DFT results

r²SCAN on HSE06 geometries gives the Mg–Si complex (MgIn–SiIn) in bixbyite In2O3 [No. 206] (charge +1, spin 1/2, on the In site with 6 O at a mean 2.18 Å and the In site with 6 O at a mean 2.19 Å, about C1 symmetry, nucleus: In with 6 O at 2.12 to 2.29 Å, 2.24 Å from the atom with the most spin) (remark: a lower, rearranged state exists; the isotropic part lacks core polarization) a ¹¹⁵In isotropic hyperfine constant of -64.2 MHz and a ¹¹⁵In dipolar hyperfine coupling T (A∥ = A_iso + 2T) of -2.61 MHz.